DFT results

According to DFT (PBEsol), Fe3PtNi2 [P3m1, No. 156] (remark: without LO-TO splitting) has a highest zone-center phonon frequency of 317 cm⁻¹.
At the r2SCAN meta-GGA level, HfZrGe2O8 [Cm] (at 5 GPa) (remark: without LO-TO splitting) shows a highest zone-center phonon frequency of 823 cm⁻¹.